DFT results

(CH3)3CN on Mo(111) (slab area 1.55 × 10⁻¹⁴ cm² per cell) was studied in r2SCAN+rVV10//rev-vdW-DF2 (remark: not checked against measurements), where its integral formation energy per adsorbate at 0.6 nm⁻² coverage, vs. CH4(g), NH3(g) and H2(g) equals 1.67 eV, its integral formation energy per adsorbate at 1.3 nm⁻² coverage, vs. CH4(g), NH3(g) and H2(g) equals 1.66 eV, its integral formation energy per adsorbate at 1.9 nm⁻² coverage, vs. CH4(g), NH3(g) and H2(g) equals 1.66 eV, its integral formation energy per adsorbate at 2.6 nm⁻² coverage, vs. CH4(g), NH3(g) and H2(g) equals 1.74 eV, its integral formation energy per adsorbate at 3.2 nm⁻² coverage, vs. CH4(g), NH3(g) and H2(g) equals 1.79 eV and its integral formation energy per adsorbate at 3.9 nm⁻² coverage, vs. CH4(g), NH3(g) and H2(g) equals 2.05 eV.
adsorbed layer of B atoms on Ru(10-15) (slab area 1.35 × 10⁻¹⁴ cm² per cell) was studied in rev-vdW-DF2 (remark: the surface itself rearranges), where its average formation energy per adsorbate with respect to BH3 and H2 gases, 5.9 adsorbates/nm² equals -1.70 eV, its average formation energy per adsorbate with respect to BH3 and H2 gases, 8.9 adsorbates/nm² equals -1.70 eV, its average formation energy per adsorbate with respect to BH3 and H2 gases, 11.8 adsorbates/nm² equals -1.67 eV, its average formation energy per adsorbate with respect to BH3 and H2 gases, 14.8 adsorbates/nm² equals -1.56 eV and its average formation energy per adsorbate with respect to BH3 and H2 gases, 23.6 adsorbates/nm² equals -1.40 eV.
an adlayer of CH3CH(CH3)O on Si/Ti-terminated C54-TiSi2(131) (axes a < b < c) (1.11 nm² cell) was studied in r2SCAN+rVV10//rev-vdW-DF2 (remark: not checked against measurements), where its integral formation energy per adsorbate at 0.9 nm⁻² coverage, vs. CH4(g), H2O(g) and H2(g) equals 0.38 eV, its integral formation energy per adsorbate at 1.8 nm⁻² coverage, vs. CH4(g), H2O(g) and H2(g) equals 0.35 eV, its integral formation energy per adsorbate at 2.7 nm⁻² coverage, vs. CH4(g), H2O(g) and H2(g) equals 0.32 eV, its integral formation energy per adsorbate at 3.6 nm⁻² coverage, vs. CH4(g), H2O(g) and H2(g) equals 0.48 eV, its integral formation energy per adsorbate at 4.5 nm⁻² coverage, vs. CH4(g), H2O(g) and H2(g) equals 0.70 eV and its integral formation energy per adsorbate at 5.4 nm⁻² coverage, vs. CH4(g), H2O(g) and H2(g) equals 0.99 eV.